{"compound": "monoclinic SrLaMgTaO₆", "space_group": "Pc, no. 7", "system": "Co_Mg defect, in the growth regime where the defect forms most readily", "method": "r2SCAN with HSE06 band edges", "remark": "further charges may be stable", "formation energy (E_F = E_g/2) [eV]": 0.20}
{"compound": "monoclinic GeTa₂O₆", "space_group": "Cc, no. 9", "system": "Ge_Ta defect, 4a position (0.16, 0.25, 0.37), optimal growth conditions for forming this defect", "method": "r2SCAN with HSE06 band edges", "remark": "further charges may be stable", "formation energy (E_F = E_g/2) [eV]": 0.93}
{"compound": "Ba2WO3F4", "space_group": "Cc", "system": "Pm on Ba's site, site 4a at 0 0.12 0, in the growth that favours it most", "method": "r2SCAN with HSE06 band edges", "remark": "further charges may be stable", "formation energy (E_F = E_g/2) [eV]": -0.81}
{"compound": "cristobalite-type BAsO₄", "space_group": "I4̄, no. 82", "system": "Bᵢ defect, in the growth regime where the defect forms most readily", "method": "r2SCAN with HSE06 band edges", "remark": "further charges may be stable", "formation energy (E_F = E_g/2) [eV]": 3.07}
{"compound": "tetragonal BaCu₂O₂", "space_group": "I4₁/amd, no. 141", "system": "Ba_Cu defect, in the growth regime where the defect forms most readily", "method": "r2SCAN with HSE06 band edges", "remark": "further charges may be stable", "formation energy (E_F = E_g/2) [eV]": 1.66}
{"compound": "L-SbOF", "space_group": "Pnma, no. 62", "system": "Cl_O defect, in the growth regime where the defect forms most readily", "method": "r2SCAN+rVV10 with HSE06 band edges", "remark": "further charges may be stable", "formation energy (E_F = E_g/2) [eV]": 1.58}
{"compound": "rhombohedral CaBi₂HfO₆", "space_group": "R3, no. 146", "system": "Hf_Bi defect, 3a position (0, 0, 0.22), optimal growth conditions for forming this defect", "method": "r2SCAN with HSE06 band edges", "remark": "further charges may be stable", "formation energy (E_F = E_g/2) [eV]": 0.57}
{"compound": "anatase TiO₂", "system": "Br_O defect, in the growth regime where the defect forms most readily", "method": "r2SCAN with HSE06 band edges", "remark": "further charges may be stable", "formation energy (E_F = E_g/2) [eV]": 1.08}
{"compound": "monoclinic PbTi₂O₆", "space_group": "C2/m, no. 12", "system": "Al_Ti defect, in equilibrium with the competing phases the host would decompose into", "method": "r2SCAN with HSE06 band edges", "formation energy (E_F = E_g/2) [eV]": 1.15}
{"compound": "orthorhombic Ca₂TiO₄", "space_group": "Pnma, no. 62", "system": "Caᵢ defect, in the growth regime where the defect forms most readily", "method": "r2SCAN with HSE06 band edges", "remark": "further charges may be stable", "formation energy (E_F = E_g/2) [eV]": -0.38}
{"compound": "monoclinic K₄B₁₀O₁₅(OH)₄", "space_group": "C2/c, no. 15", "system": "Kᵢ defect, in the growth regime where the defect forms most readily", "method": "r2SCAN with HSE06 band edges", "formation energy (E_F = E_g/2) [eV]": 1.82}
{"compound": "tetragonal HfGeO₄", "space_group": "I4₁/a, no. 88", "system": "Al_Ge defect, in the growth regime where the defect forms most readily", "method": "r2SCAN with HSE06 band edges", "formation energy (E_F = E_g/2) [eV]": -0.09}
{"compound": "tetragonal HfZr₃O₈", "space_group": "I4̄2m, no. 121", "system": "Cr_Hf defect, in the growth regime where the defect forms most readily", "method": "r2SCAN with HSE06 band edges", "formation energy (E_F = E_g/2) [eV]": 0.76}
{"compound": "orthorhombic MgZn₂O₃", "space_group": "Imm2, no. 44", "system": "Cl_O defect, Wyckoff position 4d (0, 0.17, 0.75), growth conditions most favorable for the defect", "method": "r2SCAN with HSE06 band edges", "remark": "further charges may be stable", "formation energy (E_F = E_g/2) [eV]": -0.01}
{"compound": "Y3ScO6", "space_group": "R-3", "system": "Mg on Sc's site, site 3a at 0 0 0, in the growth that favours it most", "method": "r2SCAN with HSE06 band edges", "formation energy (E_F = E_g/2) [eV]": -0.16}
{"compound": "monoclinic BaMg₃TiN₄", "space_group": "Cm, no. 8", "system": "Al_Ti defect, in the growth regime where the defect forms most readily", "method": "r2SCAN with HSE06 band edges", "remark": "further charges may be stable", "formation energy (E_F = E_g/2) [eV]": 0.31}